Calculated properties

Calculations on BaOsB (Pmmn, #59) with vdW-DF3-opt2 yield a volume of 25.6 Å³ per atom.